Computed values

[DD-PBE0 on HSE06 geometries] carbon (C) in Fd-3m, C self-interstitial complexed with Ge at a substitutional site (C_i–Ge_C), charge +1, spin 1/2, about C1 symmetry, nucleus: C with 4 C at 1.47 to 1.58 Å, 2.24 Å from the atom with the most spin, mean of 2 alike: A_iso(¹³C) = 24.2 MHz, ¹³C anisotropic hyperfine parameter b (A∥ = a + 2b) = 3.17 MHz, ∫(ρ↑ − ρ↓) dV over the atom's Voronoi cell = 0.022 electrons
[HSE] 4H-silicon carbide in P6_3mc, S atom occupying a C lattice site complexed with a Mg atom occupying a Si lattice site (S_C–Mg_Si), 4H polytype, charge +1, spin 1/2, on the quasi-cubic site of C and the quasi-cubic site of Si, about C1 symmetry, nucleus: C with 3 Si at 1.81 to 1.84 Å and 1 Mg at 2.03 Å, 3.54 Å from the atom with the most spin: A_iso(¹³C) = 11.8 MHz, ¹³C anisotropic hyperfine parameter b (A∥ = a + 2b) = 13.3 MHz, ∫(ρ↑ − ρ↓) dV over the atom's Voronoi cell = 0.128 electrons, PAW-sphere s spin population of the atom = 0.004 electrons, Np↑ − Np↓ in the atom's PAW sphere = 0.074 electrons